Relaxed structures from a DFT study of these cases:
- MoCl5 adsorbed on a full inhibitor layer of aniline (bound by aniline → C6H6N* + ½ H2; 4.0 per nm²) on Ru(0001), with a quarter layer of O in hcp hollows (2×2)
- the reaction MoCl5 → MoCl4* + Cl* at a full inhibitor layer of aniline (bound by aniline → C6H6N* + ½ H2; 4.0 per nm²) on Ru(0001), with a quarter layer of O in hcp hollows (2×2)
- the reaction [C6H6N]* + MoCl5 → Cl* + [C6H6N]MoCl4* at a full inhibitor layer of aniline (bound by aniline → C6H6N* + ½ H2; 4.0 per nm²) on Ru(0001), with a quarter layer of O in hcp hollows (2×2)
- MoCl5 adsorbed on a full inhibitor layer of aniline (bound by aniline → C6H6N* + ½ H2; 4.0 per nm²), less one molecule per cell, on Ru(0001), with a quarter layer of O in hcp hollows (2×2)
- the reaction MoCl5 → MoCl4* + Cl* at a full inhibitor layer of aniline (bound by aniline → C6H6N* + ½ H2; 4.0 per nm²), less one molecule per cell, on Ru(0001), with a quarter layer of O in hcp hollows (2×2)

They can include metastable forms and reference structures, such as a clean host or a free molecule. Learned potentials proposed many of the starting structures, and made any amorphous part.

A slab (C36Cl5H36MoN6O7Ru112, net moment 2.3 μB), relaxed in r2SCAN+rVV10 with the first 56 atoms held:
203
Lattice="14.2712 0 0 -7.1356 12.3592 0 0 0 25" pbc="T T F"
Ru 4.077 0.589 6
Ru 11.213 0.589 6
Ru -0.51 1.471 6
Ru 6.626 1.471 6
Ru 2.039 2.354 6
Ru 9.174 2.354 6
Ru 4.587 3.237 6
Ru 11.723 3.237 6
Ru 0 4.12 6
Ru 7.136 4.12 6
Ru 2.548 5.003 6
Ru 9.684 5.003 6
Ru -2.039 5.885 6
Ru 5.097 5.885 6
Ru 0.51 6.768 6
Ru 7.645 6.768 6
Ru -4.078 7.651 6
Ru 3.058 7.651 6
Ru -1.529 8.534 6
Ru 5.607 8.534 6
Ru 1.019 9.417 6
Ru 8.155 9.417 6
Ru -3.568 10.299 6
Ru 3.568 10.299 6
Ru -1.019 11.182 6
Ru 6.116 11.182 6
Ru -5.606 12.065 6
Ru 1.529 12.065 6
Ru 5.606 0.294 8.126
Ru 12.742 0.294 8.126
Ru 1.019 1.177 8.126
Ru 8.155 1.177 8.126
Ru 3.568 2.06 8.126
Ru 10.703 2.06 8.126
Ru -1.019 2.943 8.126
Ru 6.116 2.943 8.126
Ru 1.529 3.826 8.126
Ru 8.665 3.826 8.126
Ru 4.078 4.708 8.126
Ru 11.213 4.708 8.126
Ru -0.51 5.591 8.126
Ru 6.626 5.591 8.126
Ru 2.039 6.474 8.126
Ru 9.174 6.474 8.126
Ru -2.549 7.357 8.126
Ru 4.587 7.357 8.126
Ru 0 8.239 8.126
Ru 7.136 8.239 8.126
Ru -4.587 9.122 8.126
Ru 2.548 9.122 8.126
Ru -2.039 10.005 8.126
Ru 5.097 10.005 8.126
Ru 0.51 10.888 8.126
Ru 7.645 10.888 8.126
Ru -4.077 11.771 8.126
Ru 3.058 11.771 8.126
Ru 4.091 0.584 10.245
Ru -0.513 1.511 10.247
Ru 9.171 2.346 10.247
Ru 0.009 4.118 10.237
Ru -2.041 5.899 10.248
Ru 5.1 5.883 10.213
Ru 0.506 6.783 10.244
Ru -4.076 7.641 10.225
Ru 1.024 9.404 10.249
Ru 3.581 10.275 10.248
Ru 6.127 11.18 10.228
Ru 11.189 0.611 10.261
Ru 6.632 1.446 10.261
Ru 2.058 2.382 10.281
Ru 4.57 3.224 10.256
Ru 11.723 3.193 10.273
Ru 7.149 4.143 10.255
Ru 2.536 4.984 10.264
Ru 9.659 4.998 10.261
Ru 7.65 6.742 10.262
Ru 3.067 7.663 10.259
Ru -1.523 8.498 10.27
Ru 5.588 8.556 10.267
Ru 8.171 9.445 10.267
Ru -3.587 10.276 10.251
Ru -1.002 11.194 10.265
Ru -5.614 12.04 10.254
Ru 1.529 12.069 10.266
Ru 12.746 0.31 12.253
Ru 1.012 1.158 12.302
Ru 8.161 1.157 12.338
Ru 6.13 2.967 12.29
Ru 8.621 3.927 12.339
Ru 4.069 4.713 12.276
Ru 11.212 4.707 12.304
Ru -0.501 5.58 12.258
Ru 6.729 5.58 12.345
Ru 9.115 6.409 12.333
Ru 2.057 6.497 12.338
Ru 4.577 7.402 12.313
Ru 7.134 8.22 12.302
Ru -2.039 10.005 12.295
Ru 0.495 10.944 12.344
Ru -4.088 11.753 12.264
Ru 5.689 0.277 12.362
Ru 3.545 2.145 12.389
Ru -1.094 2.871 12.401
Ru -2.453 7.322 12.391
Ru -0.081 8.134 12.369
Ru 2.634 9.113 12.382
Ru -4.625 9.208 12.377
Ru 5.051 9.976 12.422
Ru 7.751 10.866 12.431
Ru 3.078 11.736 12.36
Ru 10.79 2.034 12.482
Ru 1.645 3.798 12.457
O 4.073 0.544 13.496
O -0.009 4.163 13.533
O 5.107 5.901 13.509
O -4.11 7.598 13.486
O 0.975 9.362 13.478
O 6.144 11.282 13.54
O 9.095 2.433 13.656
N 3.569 10.281 13.76
H 10.439 4.566 14.036
H -2.871 9.71 14.003
H 0.34 1.767 14.126
N 12.062 2.353 14.127
N 2.718 3.014 14.13
N -1.224 7.56 14.108
H 6.521 8.482 14.062
N -5.495 10.101 14.127
Cl -0.043 12.222 14.427
H 12.276 1.482 14.61
H 3.376 3.639 14.596
H -1.036 6.662 14.554
N 1.981 6.866 14.584
H 2.483 7.752 14.647
H -4.937 10.809 14.602
Cl 6.094 3.125 14.683
C 11.321 4.586 14.747
H 1.001 7.117 14.683
C 7.387 8.19 14.74
C 1.085 1.352 14.838
C -2.113 9.707 14.83
C 2.277 2.052 15.051
C 11.954 3.379 15.072
C -1.408 8.531 15.102
C 8.363 9.146 15.064
C 3.612 10.071 15.151
H 5.751 10.084 15.249
H 6.385 6.389 15.339
H -3.558 6.522 15.437
H 1.476 10.103 15.447
Mo 8.156 1.954 15.466
C 7.126 7.131 15.611
H -2.786 11.609 15.56
H 6.854 12.223 15.572
C 0.657 0.38 15.746
C -2.999 5.626 15.678
C 2.384 6.048 15.688
H 0.524 4.967 15.787
H 4.312 6.976 15.813
C 4.843 9.955 15.811
C -2.251 10.696 15.799
C 2.438 9.967 15.917
Cl 10.085 0.754 16.056
C 3.064 1.729 16.163
C 1.496 5.13 16.24
C 3.648 6.231 16.237
H 4.016 2.226 16.311
C -1.741 3.229 16.337
C 9.015 9.053 16.299
C -0.86 8.355 16.377
H -1.268 2.288 16.596
Cl 8.763 3.886 16.571
H -0.308 7.448 16.607
H -4.494 9.779 16.551
C 7.795 7.038 16.822
C 1.423 0.092 16.864
C -2.408 5.474 16.921
C 2.631 0.767 17.06
C -1.719 10.507 17.066
C 8.722 8.015 17.17
C 4.905 9.704 17.173
Cl 6.885 1.243 17.333
C -1.795 4.266 17.251
C 4.029 5.488 17.345
C 2.515 9.709 17.276
C 1.878 4.409 17.363
C -1.04 9.327 17.351
H 7.599 6.205 17.483
H -2.472 6.273 17.649
H 5.878 9.606 17.645
H -6.052 11.711 17.578
H 1.19 3.69 17.79
H 5.017 5.628 17.768
H 1.596 9.645 17.845
H -1.818 11.279 17.817
H 3.249 0.54 17.921
C 3.144 4.579 17.915
C 3.74 9.569 17.916
H 9.242 7.958 18.12
H -1.368 4.129 18.238
H -0.634 9.165 18.343
H 3.444 3.998 18.779
H 3.784 9.37 18.98

A slab (C36Cl5H36MoN6O7Ru112, net moment 2.2 μB), relaxed in r2SCAN+rVV10 with the first 56 atoms held:
203
Lattice="14.2712 0 0 -7.1356 12.3592 0 0 0 25" pbc="T T F"
Ru 4.077 0.589 6
Ru 11.213 0.589 6
Ru -0.51 1.471 6
Ru 6.626 1.471 6
Ru 2.039 2.354 6
Ru 9.174 2.354 6
Ru 4.587 3.237 6
Ru 11.723 3.237 6
Ru 0 4.12 6
Ru 7.136 4.12 6
Ru 2.548 5.003 6
Ru 9.684 5.003 6
Ru -2.039 5.885 6
Ru 5.097 5.885 6
Ru 0.51 6.768 6
Ru 7.645 6.768 6
Ru -4.078 7.651 6
Ru 3.058 7.651 6
Ru -1.529 8.534 6
Ru 5.607 8.534 6
Ru 1.019 9.417 6
Ru 8.155 9.417 6
Ru -3.568 10.299 6
Ru 3.568 10.299 6
Ru -1.019 11.182 6
Ru 6.116 11.182 6
Ru -5.606 12.065 6
Ru 1.529 12.065 6
Ru 5.606 0.294 8.126
Ru 12.742 0.294 8.126
Ru 1.019 1.177 8.126
Ru 8.155 1.177 8.126
Ru 3.568 2.06 8.126
Ru 10.703 2.06 8.126
Ru -1.019 2.943 8.126
Ru 6.116 2.943 8.126
Ru 1.529 3.826 8.126
Ru 8.665 3.826 8.126
Ru 4.078 4.708 8.126
Ru 11.213 4.708 8.126
Ru -0.51 5.591 8.126
Ru 6.626 5.591 8.126
Ru 2.039 6.474 8.126
Ru 9.174 6.474 8.126
Ru -2.549 7.357 8.126
Ru 4.587 7.357 8.126
Ru 0 8.239 8.126
Ru 7.136 8.239 8.126
Ru -4.587 9.122 8.126
Ru 2.548 9.122 8.126
Ru -2.039 10.005 8.126
Ru 5.097 10.005 8.126
Ru 0.51 10.888 8.126
Ru 7.645 10.888 8.126
Ru -4.077 11.771 8.126
Ru 3.058 11.771 8.126
Ru 4.099 0.583 10.239
Ru -0.515 1.506 10.245
Ru 4.562 3.226 10.246
Ru 0.008 4.124 10.234
Ru 5.108 5.879 10.228
Ru 0.506 6.789 10.249
Ru -4.078 7.636 10.24
Ru -3.588 10.267 10.247
Ru 3.577 10.268 10.234
Ru -1.003 11.189 10.249
Ru 6.125 11.181 10.226
Ru 11.194 0.615 10.253
Ru 6.643 1.441 10.254
Ru 2.053 2.378 10.274
Ru 9.17 2.353 10.297
Ru 11.727 3.195 10.277
Ru 7.154 4.146 10.255
Ru 2.537 4.982 10.262
Ru 9.66 4.994 10.265
Ru -2.039 5.906 10.252
Ru 7.65 6.749 10.252
Ru 3.064 7.665 10.258
Ru -1.521 8.496 10.276
Ru 5.59 8.552 10.262
Ru 1.023 9.407 10.255
Ru 8.17 9.446 10.27
Ru -5.616 12.039 10.25
Ru 1.516 12.075 10.257
Ru 5.686 0.264 12.323
Ru 12.748 0.297 12.257
Ru 1.009 1.153 12.294
Ru 6.099 2.946 12.262
Ru 4.057 4.706 12.276
Ru 11.228 4.714 12.302
Ru -0.501 5.59 12.259
Ru 6.711 5.604 12.343
Ru 9.131 6.447 12.315
Ru 2.056 6.481 12.338
Ru 4.573 7.404 12.304
Ru 7.118 8.24 12.303
Ru -2.034 10.015 12.295
Ru 0.488 10.923 12.338
Ru 3.075 11.737 12.308
Ru -4.084 11.751 12.251
Ru 8.117 1.083 12.389
Ru 3.524 2.139 12.383
Ru -1.082 2.876 12.398
Ru 8.617 3.942 12.393
Ru -2.446 7.336 12.414
Ru -0.064 8.146 12.396
Ru 2.626 9.108 12.396
Ru -4.626 9.212 12.384
Ru 5.068 9.975 12.392
Ru 7.751 10.873 12.436
Ru 10.828 2.024 12.474
Ru 1.634 3.793 12.451
O 4.093 0.525 13.487
O -0.005 4.177 13.535
O 5.098 5.914 13.505
O -4.105 7.617 13.507
O 0.995 9.387 13.525
O 9.14 2.366 13.577
O 6.133 11.248 13.556
N 3.567 10.348 13.696
H 10.53 4.545 14.049
H -2.845 9.771 14.038
H 0.292 1.711 14.085
N 2.651 2.974 14.128
N -1.227 7.609 14.13
H 6.523 8.738 14.141
N -5.437 10.166 14.116
N 12.114 2.36 14.151
H 12.39 1.502 14.624
Cl 5.702 2.946 14.566
H 3.286 3.61 14.606
H -1.058 6.718 14.597
N 1.936 6.694 14.606
H -4.846 10.874 14.551
Cl 7.556 0.111 14.715
H 0.956 6.946 14.686
H 2.44 7.575 14.711
C 1.028 1.294 14.808
C 11.388 4.588 14.776
C -2.021 9.811 14.797
Cl 8.205 4.85 14.935
C 7.297 8.448 14.893
C 2.203 2.013 15.046
C 12.055 3.4 15.086
H 4.269 8.206 15.054
C -1.331 8.628 15.09
C 8.4 9.279 15.109
C 3.675 10.26 15.081
Mo 7.935 2.474 15.374
H 4.39 6.105 15.444
H 3.202 12.326 15.413
H -3.555 6.502 15.475
H -2.579 11.774 15.459
H 6.802 12.142 15.51
H 6.109 6.843 15.646
C 0.587 0.319 15.708
C -2.978 5.617 15.717
C 2.289 5.827 15.696
C 4.02 9.048 15.692
C -2.042 10.866 15.707
C 6.949 7.492 15.84
C 3.457 11.384 15.88
H 0.26 5.249 16.105
C 3.621 5.674 16.064
C 2.965 1.699 16.179
C -1.614 3.267 16.342
C -0.677 8.519 16.321
C -5.149 9.153 16.3
H 3.904 2.208 16.359
C 1.294 5.187 16.424
H -4.287 9.788 16.469
H -1.101 2.345 16.592
H -0.14 7.609 16.571
Cl 9.813 2.142 16.71
C 1.329 0.044 16.845
C -1.371 10.757 16.917
C -2.404 5.464 16.968
C 7.675 7.36 17.014
C 2.523 0.732 17.066
C 4.103 8.949 17.07
C 3.956 4.942 17.195
C 8.756 8.205 17.243
C -0.698 9.577 17.22
C -1.742 4.277 17.278
C 3.547 11.282 17.261
Cl 6.674 2.412 17.41
H 4.999 4.808 17.459
H 4.372 8.002 17.523
H -6.152 11.655 17.548
C 1.634 4.456 17.555
H -1.353 11.597 17.602
H -2.505 6.248 17.709
H 7.407 6.597 17.735
H 3.125 0.511 17.941
C 3.859 10.067 17.863
H 3.358 12.163 17.861
C 2.959 4.349 17.959
H 0.857 3.952 18.115
H 9.33 8.117 18.158
H -0.166 9.482 18.16
H -1.334 4.136 18.272
H 3.218 3.771 18.838
H 3.921 9.993 18.941

A slab (C36Cl5H36MoN6O7Ru112, net moment 1 μB), relaxed in r2SCAN+rVV10 with the first 56 atoms held:
203
Lattice="14.2712 0 0 -7.1356 12.3592 0 0 0 25" pbc="T T F"
Ru 4.077 0.589 6
Ru 11.213 0.589 6
Ru -0.51 1.471 6
Ru 6.626 1.471 6
Ru 2.039 2.354 6
Ru 9.174 2.354 6
Ru 4.587 3.237 6
Ru 11.723 3.237 6
Ru 0 4.12 6
Ru 7.136 4.12 6
Ru 2.548 5.003 6
Ru 9.684 5.003 6
Ru -2.039 5.885 6
Ru 5.097 5.885 6
Ru 0.51 6.768 6
Ru 7.645 6.768 6
Ru -4.078 7.651 6
Ru 3.058 7.651 6
Ru -1.529 8.534 6
Ru 5.607 8.534 6
Ru 1.019 9.417 6
Ru 8.155 9.417 6
Ru -3.568 10.299 6
Ru 3.568 10.299 6
Ru -1.019 11.182 6
Ru 6.116 11.182 6
Ru -5.606 12.065 6
Ru 1.529 12.065 6
Ru 5.606 0.294 8.126
Ru 12.742 0.294 8.126
Ru 1.019 1.177 8.126
Ru 8.155 1.177 8.126
Ru 3.568 2.06 8.126
Ru 10.703 2.06 8.126
Ru -1.019 2.943 8.126
Ru 6.116 2.943 8.126
Ru 1.529 3.826 8.126
Ru 8.665 3.826 8.126
Ru 4.078 4.708 8.126
Ru 11.213 4.708 8.126
Ru -0.51 5.591 8.126
Ru 6.626 5.591 8.126
Ru 2.039 6.474 8.126
Ru 9.174 6.474 8.126
Ru -2.549 7.357 8.126
Ru 4.587 7.357 8.126
Ru 0 8.239 8.126
Ru 7.136 8.239 8.126
Ru -4.587 9.122 8.126
Ru 2.548 9.122 8.126
Ru -2.039 10.005 8.126
Ru 5.097 10.005 8.126
Ru 0.51 10.888 8.126
Ru 7.645 10.888 8.126
Ru -4.077 11.771 8.126
Ru 3.058 11.771 8.126
Ru 4.093 0.583 10.244
Ru 11.198 0.597 10.23
Ru -0.508 1.513 10.25
Ru 0.01 4.117 10.231
Ru -2.051 5.897 10.248
Ru 5.103 5.884 10.217
Ru 0.506 6.786 10.247
Ru -4.084 7.636 10.228
Ru -3.586 10.275 10.249
Ru 3.578 10.278 10.25
Ru 6.127 11.174 10.227
Ru 1.533 12.064 10.241
Ru 6.625 1.464 10.255
Ru 2.054 2.385 10.282
Ru 9.184 2.355 10.259
Ru 4.575 3.224 10.264
Ru 11.732 3.211 10.251
Ru 7.144 4.14 10.266
Ru 2.536 4.986 10.268
Ru 9.655 5.004 10.26
Ru 7.649 6.737 10.269
Ru 3.064 7.668 10.263
Ru -1.523 8.498 10.274
Ru 5.586 8.557 10.269
Ru 1.02 9.407 10.258
Ru 8.174 9.445 10.268
Ru -1.007 11.199 10.263
Ru -5.614 12.042 10.254
Ru 12.753 0.301 12.243
Ru -0.514 5.575 12.25
Ru 8.178 1.136 12.267
Ru 1.007 1.16 12.302
Ru 10.77 2.033 12.333
Ru 6.125 2.973 12.307
Ru 4.062 4.713 12.285
Ru 11.196 4.698 12.292
Ru 9.103 6.413 12.334
Ru 2.052 6.5 12.335
Ru 4.569 7.413 12.319
Ru 7.13 8.23 12.303
Ru -2.028 10.014 12.299
Ru 0.501 10.923 12.323
Ru -4.078 11.759 12.26
Ru 5.702 0.295 12.367
Ru 3.537 2.148 12.394
Ru -1.11 2.875 12.408
Ru 8.643 3.812 12.382
Ru 6.723 5.595 12.352
Ru -2.468 7.326 12.396
Ru -0.088 8.131 12.384
Ru 2.628 9.119 12.411
Ru -4.621 9.203 12.374
Ru 5.05 9.983 12.426
Ru 7.763 10.872 12.423
Ru 3.068 11.777 12.35
Ru 1.625 3.801 12.459
O 4.081 0.546 13.5
O 5.092 5.923 13.506
O -4.119 7.599 13.498
O 0.965 9.367 13.512
O 6.156 11.277 13.535
O -0.025 4.177 13.555
N 3.555 10.355 13.744
H 10.402 4.585 14.049
H -2.83 9.799 14.011
H 0.304 1.74 14.102
N 11.942 2.349 14.104
N 2.682 3.004 14.129
N -1.263 7.578 14.108
H 6.531 8.589 14.058
N -5.457 10.137 14.11
O 8.652 3.218 14.322
Cl 7.291 0.287 14.406
H 12.184 1.477 14.571
H 3.34 3.624 14.599
H 0.806 6.338 14.6
H -1.114 6.679 14.566
N 1.757 6.689 14.578
H -4.883 10.844 14.568
Cl 5.888 3.314 14.738
H 1.698 7.705 14.671
C 1.051 1.332 14.822
C 11.25 4.58 14.785
C 7.357 8.304 14.781
C -2.033 9.779 14.807
C 2.232 2.047 15.049
C 11.91 3.376 15.056
C -1.395 8.564 15.09
C 8.379 9.219 15.07
C 3.567 10.287 15.148
H 5.701 10.141 15.29
H 1.431 10.455 15.389
H -3.613 6.507 15.515
H 6.225 6.617 15.461
H -2.585 11.725 15.527
H 6.826 12.195 15.543
C 0.621 0.36 15.728
C -3.037 5.612 15.724
C 2.442 6.14 15.712
C 7.017 7.316 15.702
H 4.009 7.607 15.682
Mo 8.039 2.473 15.788
C 4.779 10.159 15.843
C -2.095 10.788 15.766
C 2.377 10.33 15.892
H 0.975 4.594 15.987
C 3 1.742 16.179
C 3.594 6.746 16.195
H 3.941 2.253 16.342
C -1.691 3.235 16.275
C -5.235 9.138 16.302
C 1.88 5.053 16.376
C -0.844 8.37 16.36
Cl 9.844 1.212 16.462
H -1.177 2.306 16.496
H -4.424 9.824 16.518
H -0.34 7.436 16.589
C 1.373 0.084 16.858
C -2.369 5.46 16.929
C 7.663 7.257 16.928
C -1.559 10.578 17.029
C 2.569 0.774 17.071
C -1.7 4.267 17.199
C 8.667 8.173 17.226
C 4.803 10.063 17.226
Cl 6.498 1.512 17.327
Cl 8.501 4.158 17.257
C -0.954 9.36 17.325
C 2.417 10.234 17.274
C 4.182 6.259 17.354
C 2.479 4.574 17.534
H 7.389 6.497 17.644
H -6.103 11.7 17.568
H -2.405 6.249 17.67
H 5.068 6.747 17.74
H 5.759 9.951 17.727
H 1.488 10.298 17.825
H -1.607 11.362 17.772
H 3.179 0.555 17.94
H 2.037 3.73 18.05
C 3.634 5.171 18.024
C 3.621 10.096 17.954
H -1.191 4.134 18.147
H 9.179 8.126 18.181
H -0.547 9.181 18.313
H 4.103 4.794 18.925
H 3.636 10.025 19.034

A slab (C36Cl5H36MoN6O7Ru112, net moment 2 μB), relaxed in r2SCAN+rVV10 with the first 56 atoms held:
203
Lattice="14.2712 0 0 -7.1356 12.3592 0 0 0 25" pbc="T T F"
Ru 4.077 0.589 6
Ru 11.213 0.589 6
Ru -0.51 1.471 6
Ru 6.626 1.471 6
Ru 2.039 2.354 6
Ru 9.174 2.354 6
Ru 4.587 3.237 6
Ru 11.723 3.237 6
Ru 0 4.12 6
Ru 7.136 4.12 6
Ru 2.548 5.003 6
Ru 9.684 5.003 6
Ru -2.039 5.885 6
Ru 5.097 5.885 6
Ru 0.51 6.768 6
Ru 7.645 6.768 6
Ru -4.078 7.651 6
Ru 3.058 7.651 6
Ru -1.529 8.534 6
Ru 5.607 8.534 6
Ru 1.019 9.417 6
Ru 8.155 9.417 6
Ru -3.568 10.299 6
Ru 3.568 10.299 6
Ru -1.019 11.182 6
Ru 6.116 11.182 6
Ru -5.606 12.065 6
Ru 1.529 12.065 6
Ru 5.606 0.294 8.126
Ru 12.742 0.294 8.126
Ru 1.019 1.177 8.126
Ru 8.155 1.177 8.126
Ru 3.568 2.06 8.126
Ru 10.703 2.06 8.126
Ru -1.019 2.943 8.126
Ru 6.116 2.943 8.126
Ru 1.529 3.826 8.126
Ru 8.665 3.826 8.126
Ru 4.078 4.708 8.126
Ru 11.213 4.708 8.126
Ru -0.51 5.591 8.126
Ru 6.626 5.591 8.126
Ru 2.039 6.474 8.126
Ru 9.174 6.474 8.126
Ru -2.549 7.357 8.126
Ru 4.587 7.357 8.126
Ru 0 8.239 8.126
Ru 7.136 8.239 8.126
Ru -4.587 9.122 8.126
Ru 2.548 9.122 8.126
Ru -2.039 10.005 8.126
Ru 5.097 10.005 8.126
Ru 0.51 10.888 8.126
Ru 7.645 10.888 8.126
Ru -4.077 11.771 8.126
Ru 3.058 11.771 8.126
Ru 4.087 0.589 10.232
Ru -0.514 1.512 10.249
Ru 9.17 2.338 10.223
Ru 4.577 3.226 10.249
Ru 0.005 4.119 10.237
Ru 5.102 5.883 10.21
Ru 0.506 6.783 10.247
Ru -4.076 7.64 10.233
Ru 1.029 9.4 10.248
Ru 3.586 10.278 10.243
Ru -1.001 11.197 10.245
Ru 6.128 11.178 10.227
Ru 11.189 0.611 10.257
Ru 6.632 1.452 10.26
Ru 2.053 2.384 10.275
Ru 11.722 3.194 10.27
Ru 7.148 4.139 10.251
Ru 2.537 4.984 10.262
Ru 9.664 5.002 10.261
Ru -2.043 5.906 10.259
Ru 7.655 6.741 10.262
Ru 3.067 7.662 10.253
Ru -1.528 8.497 10.291
Ru 5.592 8.56 10.261
Ru 8.178 9.444 10.271
Ru -3.582 10.268 10.259
Ru -5.615 12.039 10.254
Ru 1.528 12.062 10.264
Ru 12.75 0.306 12.257
Ru 8.165 1.145 12.338
Ru 1.009 1.159 12.298
Ru 6.148 2.952 12.294
Ru 8.623 3.884 12.321
Ru 4.074 4.71 12.273
Ru 11.197 4.704 12.299
Ru -0.501 5.578 12.258
Ru 6.727 5.577 12.343
Ru 9.111 6.404 12.338
Ru 2.069 6.496 12.335
Ru 4.583 7.405 12.303
Ru 7.14 8.217 12.301
Ru -2.02 10.035 12.284
Ru -4.093 11.747 12.262
Ru 5.697 0.295 12.368
Ru 3.543 2.158 12.364
Ru -1.107 2.871 12.401
Ru -2.457 7.328 12.438
Ru -0.084 8.121 12.399
Ru 2.645 9.109 12.367
Ru -4.608 9.207 12.403
Ru 5.057 9.984 12.422
Ru 0.499 10.941 12.36
Ru 7.75 10.865 12.432
Ru 3.052 11.759 12.364
Ru 10.772 2.025 12.499
Ru 1.643 3.8 12.451
O 4.05 0.59 13.456
O -0.014 4.15 13.528
O 5.103 5.901 13.505
O -4.126 7.591 13.509
O 1.025 9.326 13.475
O 6.145 11.28 13.55
N 3.556 10.321 13.733
O 9.041 2.388 13.766
H 10.344 4.495 14.014
H 6.469 8.467 14.004
H 0.339 1.785 14.139
N 12.065 2.384 14.129
N 2.729 3.002 14.117
N -5.521 10.095 14.139
N -1.213 7.425 14.17
Cl -1.023 11.185 14.239
H -0.914 6.474 14.4
H 12.313 1.525 14.618
H 3.393 3.618 14.584
N 2.15 6.866 14.581
H 2.761 7.682 14.592
H -4.975 10.805 14.625
Cl 6.207 3.138 14.718
H 1.218 7.251 14.726
C 7.344 8.176 14.69
C 1.081 1.362 14.846
C 11.17 4.553 14.778
H -2.99 9.334 14.913
C 2.296 2.028 15.03
C 11.925 3.413 15.072
C 8.277 9.16 15.063
C 3.549 10.179 15.13
H 6.34 6.369 15.265
H 5.676 9.957 15.278
C -1.334 8.081 15.423
H 1.427 10.485 15.364
Mo 8.32 2.044 15.542
H 10.393 6.422 15.486
H 0.751 4.797 15.583
C 7.053 7.125 15.566
H 6.824 12.272 15.617
C 11.026 5.574 15.717
C 2.513 6.033 15.69
C -2.273 9.075 15.681
C 0.645 0.403 15.765
C 4.748 9.962 15.824
C 2.356 10.258 15.866
H 4.342 7.1 16.028
C 3.11 1.666 16.11
C 1.653 5.033 16.138
Cl 10.251 0.93 16.223
H 4.082 2.133 16.224
C -1.702 3.331 16.31
H 0.171 6.838 16.343
C 8.818 9.113 16.349
C 3.698 6.297 16.368
H -1.112 2.451 16.544
C -0.486 7.688 16.468
H -4.757 9.881 16.647
Cl 6.988 0.564 16.693
C 7.643 7.066 16.819
C 1.431 0.097 16.866
C -2.617 5.475 16.946
C -2.263 9.743 16.902
C 2.672 0.72 17.019
Cl 8.572 3.747 17.016
H -2.938 10.577 17.056
C -1.843 4.352 17.235
C 8.505 8.082 17.219
C 4.753 9.796 17.201
C 2.375 10.089 17.241
C 1.973 4.326 17.289
C 4.025 5.56 17.499
H 7.423 6.237 17.478
H 1.298 3.552 17.638
H -6.057 11.739 17.597
H -2.74 6.261 17.68
C -0.511 8.323 17.696
H 5.698 9.624 17.706
H 1.444 10.184 17.784
H 3.306 0.472 17.864
C -1.384 9.384 17.912
C 3.564 9.848 17.918
C 3.158 4.581 17.97
H 4.95 5.77 18.021
H -1.355 4.266 18.199
H 8.955 8.063 18.205
H 0.162 7.989 18.477
H 3.408 4.012 18.857
H -1.382 9.92 18.853
H 3.566 9.725 18.994
